Simulation summary

We ran PET-OMAD-S (machine-learned potential) on Ta3AlC in Pm-3m and found that its average volume per atom is 15.2 Å³ per atom.
When Ti<sub>2</sub>AlN MAX phase (under biaxial strain of +2.4% in the (0001) plane) is calculated with WC, the average volume per atom is 13.3 Å³ per atom.